First-principles data

According to ωB97M-V//ωB97X-D3(BJ), gaseous SeH(OEt) (name: ethoxohydridoselenium) (remark: not checked against measurements; spin-contaminated) has a VDE of the anion of 2.21 eV.
According to r2SCAN, gallium nitride in P6₃mc (wurtzite, uniaxial compression along [2-1-10], all other stress components relaxed) (remark: past the first instability in r2SCAN) has a true stress in compression at 16% strain of 69.4 GPa, a true stress in compression at 18% strain of 82.8 GPa, a true stress in compression at 20% strain of 98.5 GPa, a true stress in compression at 22% strain of 116.2 GPa, a true stress in compression at 24% strain of 135.9 GPa and a true stress in compression at 26% strain of 155.7 GPa.
At the RPBE//rev-vdW-DF2 level, the reaction CH3C(CH3)NC(CH3)N* → CH3C(CH3)N* + CH3CN* on Co/Si-terminated CoSi(100) (remark: not checked against measurements) shows a reaction energy for separately adsorbed reactants and products of -0.57 eV.
According to rev-vdW-DF2, H₂(ads) + I(ads) → HI(ads) + H(ads) on Si-terminated Mo₃Si(110) (remark: this method missed its lab check; the top lies below the separated reactants or products) has an activation energy relative to the separately adsorbed reactants of 1.11 eV.
At the HSE06 ΔSCF level, an Al atom (bonded to 1 H at 1.76 Å and 4 N at 1.93 to 2.00 Å; bonded to the added H; 0.9 Å into the Al0.25Ga0.75N from the interface at the N face (000-1) of GaN) at interstitial H (charge -1; 0.3 Å into the Al0.25Ga0.75N from the interface at the N face (000-1) of GaN) in a stack of epitaxial Al₀.₂₅Ga₀.₇₅N on GaN(0001) with no misfit strain relaxation (remark: atoms' shifts narrowly missed their lab check; one small model of the interface; the alloy is an ordered stand-in; the frozen core made Al's shifts 12% off in test molecules) shows a change in the same atom's Al 2p binding energy on introducing the defect of -0.63 eV.
According to rev-vdW-DF2//r2SCAN+rVV10, HBr on amorphous HfO₂ (6.7 F per nm²) (coverage 0.84 per nm², reacted: split into Br (on Hf) and H (on O), 1 Br-H bond opened) (remark: not checked against measurements; one small patch, and a learned potential made the glass; the surface is metastable, as it has a lower form; other products may be lower) has a ΔE_ads, reactive, from the gas phase (exothermic < 0) of -1.19 eV.
At the r2SCAN+rVV10//PBE0-D3(BJ) level, the gas-phase reaction Al(CH3CH(CH3)O)Cl2 → Al(CH3)Cl2 + CH3CHO (remark: not checked against measurements) shows a reaction enthalpy at 298 K of 162.6 kJ mol⁻¹.
At the r2SCAN level, off-center substitutional Cl at the La site in lanthanum disilicide in I4₁/amd (remark: not checked against measurements) shows a ΔEf relative to the most stable Cl site (La-rich limit set by E_f = 0 for a native defect) of 2.39 eV, a ΔEf relative to the most stable Cl site (Si-rich limit set by E_f = 0 for a native defect) of 0.00 eV and a ΔEf relative to the most stable Cl site (midpoint chemical potentials) of 0.65 eV.
According to rev-vdW-DF2, W(CH₃)Cl₅ adsorbed on the W (110) facet (remark: some starts fell apart, so it may be short-lived) has a length of the longest W-Cl bond within the adsorbed species of 2.61 Å.
At the rev-vdW-DF2 level, Zn in place of one Ni atom 3.3 Å below the Ni/Si-terminated NiSi(010) surface (axes b < a < c) shows a signed vertical distance of Zn above the clean slab's top atoms of -3.25 Å, a Zn displacement from the ideal lattice site of 0.11 Å, a shortest d(Zn–Si) of 2.39 Å, a shortest d(Zn–Ni) of 2.60 Å, an AIM atomic charge q_Zn of 0.08 e and a maximum atomic displacement d_max in the host of 0.20 Å.
At the optB88-vdW//rev-vdW-DF2 level, Ta(CH3NCH2)(N(CH3)2)4 adsorbed on N-terminated ε-TaN(10-11) (remark: the same calculation in rev-vdW-DF2 missed its lab check; some starts fell apart, so it may be short-lived) shows a formation energy relative to Ta(s), CH₄(g), NH₃(g) and H₂(g) of 4.86 eV.
According to B3LYP-D4/C-PCM with no outer waters, HSO₄⁻ in water (singlet, protonated at sulfuryl O; ligand, in any protonation state: sulfate) has a highest ν_harm of 3717 cm-1.
At the HSE06 on r2SCAN geometries level, a Zn atom (bonded to 4 O; 3.42 Å from the defect) at an O vacancy (charge +2; the missing O was bonded to 3 In and 1 Zn; nearest metals In at 2.4 Å, In at 2.4 Å, In at 2.4 Å, Zn at 2.9 Å and In at 3.2 Å) in amorphous In-Ga-Zn-O (In:Ga:Zn = 3:1:2) (remark: such values missed their lab check; a learned potential made the glass) shows a ⁶⁷Zn NMR quadrupolar coupling parameter C_Q of 34.3 MHz.
At the r2SCAN level, the contact between two (001) faces of C54-phase TiSi₂ with 3.4 interfacial fluorine atoms per square nanometer (stack given bottom-up, no twist between close-packed rows, shortest axis a, longest axis c) (remark: an idealized interface) shows a mean net atomic charge of interlayer F (Bader analysis) of -0.77 e, a nearest-neighbour F–Si spacing (minimum) of 2.69 Å and a nearest-neighbour F–Ti spacing (minimum) of 1.89 Å.
At the r2SCAN ΔSCF level, a substitutional sulfur impurity (S_C) in cubic diamond (carbon) (charge +2, atom: C with 3 C at 1.54 Å and 1 S at 1.70 Å, 1.7 Å from the defect) (remark: such values missed their lab check) shows a C 1s core-electron binding energy shift (ΔCEBE) relative to the pristine lattice of 2.86 eV, a C 1s initial-state CLS vs. defect-free bulk of 2.98 eV and a final-state term of the C 1s CLS (referenced to the defect-free bulk) of -0.12 eV.
At the DD-RSH-CAM level, interstitial Mo in B4C in Cm shows a d_min(Mo–B), q = +2 of 1.93 Å, a d_min(Mo–B), q = +1 of 1.95 Å, a d_min(Mo–B), q = 0 of 1.95 Å, a d_min(Mo–B), q = -1 of 1.97 Å, a d_min(Mo–B), q = -2 of 1.96 Å and a d_min(Mo–B), q = -3 of 1.96 Å.
At the r2SCAN on r2SCAN+rVV10 geometries level, an O atom (in Cl3H2HfO3Zr; bonded to H and Zr; accepting an H bond from O) of the adsorbed product of the step Zr-O-H* + HfCl4 → Zr-O-HfCl3* + HCl (earlier: ZrCl4 binds at O-H and loses Cl as HCl, then H2O replaces the grafted group's Cl with OH, releasing HCl (three times)) on SiO₂(101) (α-cristobalite, single SiOH: 4.9 nm⁻²) (0.61 nm⁻² coverage) (remark: the product may have lower forms) shows an atoms-in-molecules (AIM) charge on O in the ground state of -1.30 e, a QTAIM charge of O in the presence of the core hole, including the hole's charge of -0.93 e and a Bader electron gain ΔN of the adsorbate in response to core ionization (overestimates the transferred charge) of 0.16.
According to rev-vdW-DF2//r2SCAN+rVV10, the reaction Mg(C5H5)2(g) + H* → MgC5H5* + C5H6(g) (exchange with a surface group; the molecule's C atom bonds to the surface group's H atom, and the rest of the molecule stays on the surface) at a surface N adatom on H-covered AlN(0001)-(2×2) surface with N adatoms (surface cell area 1.00 nm²) (remark: not checked against measurements) has an overall reaction energy, from separated reactants to separated products of 0.48 eV, a reaction energy ΔE, separated reactants → adsorbed products (before desorption) of -0.06 eV and a product desorption energy of 0.55 eV.
According to r2SCAN+rVV10, the reaction [C2H3O2]* + RuCpEt(CO)2 → [C2H3O2]Ru(C5H5)Et(CO)* + CO (RuCpEt(CO)2 = dicarbonyl(cyclopentadienyl)(ethyl)ruthenium) at a full inhibitor layer of acetic acid (bound by AcOH → C2H3O2* + ½ H2; 7.6 per nm²) on bare Ru(0001) surface (1.57 nm² surface unit cell) (remark: an unconfirmed saddle) has a reacting Ru-O distance at the transition state of 2.64 Å and a reacting Ru-C distance at the transition state of 2.66 Å.
At the PBE0-D3(BJ) level, the gas-phase reaction Si5H12 → Si(SiH3)3 + SiH3 shows a Si-Si distance to the leaving ligand in the reactant of 2.336 Å, a Wiberg-Mayer bond order to the leaving group (total) of 0.99, a relaxed force constant of the bond that breaks of 163 N/m, a QTAIM charge of the leaving ligand in the reactant of 0.00 e and a De to unrelaxed fragments of 311 kJ mol⁻¹.
At the HSE06 on r2SCAN geometries level, a Zn atom (bonded to 4 O; 3.41 Å from the defect) at an O vacancy (charge 0; the missing O was bonded to 3 Ga; nearest metals Ga at 1.6 Å, Ga at 1.6 Å, Ga at 2.4 Å, Ga at 3.2 Å and Zn at 3.4 Å) in amorphous In-Ga-Zn oxide (In:Ga:Zn = 1:2:1) (remark: such values missed their lab check; a learned potential made the glass) shows a ⁶⁷Zn NMR quadrupolar coupling parameter C_Q of -14.9 MHz.
At the B2GP-PLYP-D3(BJ)//ωB97X-D3(BJ) level, gaseous CoI⁺ (quartet, cation of: cobalt monoiodide) (remark: the doublet is spin-contaminated, so the true gap may differ much) shows an electronic energy of the doublet relative to the quartet of 0.29 eV.
At the transition-state theory on rev-vdW-DF2//r2SCAN+rVV10 level, the reaction Co(CO)3(NO) → O* + C3CoNO3* on bare Cu(111) surface (0.88 nm² supercell, gas pressure 10 Pa) (remark: this method missed its lab check on sticking probabilities; the product can fall back, so it assumes a further step that takes 1 s; with estimated vibrations) shows a log10 of the net rate per site in s⁻¹ at 150 °C, ignoring competing reactions of -3.6, a log10 of the net rate per site in s⁻¹ at 250 °C, ignoring competing reactions of -3.0, a log10 of the net rate per site in s⁻¹ at 350 °C, ignoring competing reactions of -3.7 and a log10 of the net rate per site in s⁻¹ at 450 °C, ignoring competing reactions of -4.9.
According to r2SCAN+rVV10, polar orthorhombic ZrO₂ (space group Pca2_1) with 3.12% of the cations replaced by Lu and 3.12% by Nb (fully relaxed, single Zr₃₀LuNbO₆₄ SQS) has a mean BEC of Lu of 3.96 e, a mean BEC of Zr of 5.38 e, a mean BEC of Nb of 6.27 e and a mean BEC of O of -2.68 e.
At the PBE0-D3(BJ) on r2SCAN+rVV10 geometries level, the reaction Si-C + NH3 → Si-NH2 + H-C of one molecule with one Si-C bond in organosilicate glass (SiCOH) with 25% of the bridging O atoms replaced by CH₂ (Si₃₂C₁₆O₄₈H₃₂ supercell) (at one 1.86 Å Si–C linkage selected for a low-energy saddle point, target Si bonded to 2 O and 2 C, leaving C to 2 H and 2 Si, with Si–C–X angles of 105°, 106° and 126°) (remark: barely checked against measurements; the glass is a bond-switching model; probably about 0.2 eV too low, to judge by coupled cluster on molecules) shows an energy of the transition state with respect to the separated reactants (free molecule and glass) of 1.65 eV and an activation barrier ΔE‡ referenced to the molecule's most stable precursor state at the bond of 2.02 eV.
At the r2SCAN+rVV10 level, one Pb atom on free-standing monolayer 1H-MoS2 with a 21.8° tilt boundary of pentagons and heptagons, with S-S bonds (remark: not checked against measurements) shows a through-sheet diffusion barrier from where the atom lands of 2.98 eV.
At the r2SCAN level, an oxygen vacancy (V_O) in cubic scandium oxide in Ia-3 (ground-state configuration in each charge state) (remark: not checked against measurements) shows a P_min (q = 0), lowest principal value of the elastic dipole tensor Pij (P > 0 for expansion) of -0.3 eV, an intermediate eigenvalue of the elastic dipole tensor in charge state 0 (positive for lattice expansion) of 0.0 eV and a P1 in the 0 charge state (elastic dipole principal values ordered P1 ≥ P2 ≥ P3, positive for dilatation of the crystal) of 1.1 eV.
According to ωB97M-V without VV10//ωB97X-D3(BJ), gaseous TaCl (name: tantalum monochloride) (remark: a ground state's spin is unsure) has a dipole moment of 1.75 D.
According to r2SCAN + T-matrix and Boltzmann transport, germanium replacing phosphorus (Ge_P) in gallium phosphide (-1 charge state, 1 × 10²⁰ defects per cm³, excluding phonon scattering by free carriers) (remark: this method missed its lab check on dopants that give free carriers) has a mode-averaged phonon scattering rate at 0.5 THz due solely to defect-induced mass disorder of 0.0033 ns⁻¹, a mode-averaged phonon scattering rate at 1 THz due solely to defect-induced mass disorder of 0.060 ns⁻¹, a mode-averaged phonon scattering rate at 1.5 THz due solely to defect-induced mass disorder of 0.40 ns⁻¹, a mode-averaged phonon scattering rate at 2 THz due solely to defect-induced mass disorder of 2.0 ns⁻¹ and a mode-averaged phonon scattering rate at 3 THz due solely to defect-induced mass disorder of 13 ns⁻¹.
According to r2SCAN+rVV10, a freestanding ZrO₂ membrane with (110) faces and 6 cation layers, derived from the monoclinic P21/c polymorph (clean slab) (remark: not checked against measurements) has a cation interlayer distance d_1,2, counted from the surface and averaged over the two sides of the slab of 1.253 Å, a cation interlayer distance d_2,3, counted from the surface and averaged over the two sides of the slab of 2.304 Å and a cation interlayer distance d_3,4, counted from the surface and averaged over the two sides of the slab of 1.385 Å.
According to r2SCAN+rVV10, the reaction SiH2Cl* → SiH* + HCl(g) (elimination from an adsorbed fragment; the group's Cl leaves with one of its own H atoms) at two bonded surface atoms (Si-SiH2Cl and Si-H) on H/Si(110) surface, H-covered everywhere but the reaction site (surface cell area 1.25 nm²) (remark: not checked against measurements) has an E_act of 2.75 eV, a reverse barrier from the adsorbed products of 0.02 eV and an energetic span of the reaction path, desorption included (largest rise from any state to a later one) of 3.03 eV.
At the transition-state theory with Eckart tunneling on ωB97M-V//ωB97X-D3(BJ) level, the gas-phase ligand exchange Mo(N(CH3)2)4 + BH3 → MoH(N(CH3)2)3 + BH2N(CH3)2 (remark: not checked against measurements; in ωB97M-V at 300 °C it's limited by collisions, so only an upper bound; needs a change of spin, so may be far slower; overstated, as the saddle lies below the reactants) shows a singlet-channel log₁₀[k∞(100 °C)/(cm³ molecule⁻¹ s⁻¹)] of -9.2, a singlet-channel log₁₀[k∞(200 °C)/(cm³ molecule⁻¹ s⁻¹)] of -9.2, a singlet-channel log₁₀[k∞(300 °C)/(cm³ molecule⁻¹ s⁻¹)] of -9.1 and a singlet-channel log₁₀[k∞(400 °C)/(cm³ molecule⁻¹ s⁻¹)] of -9.1.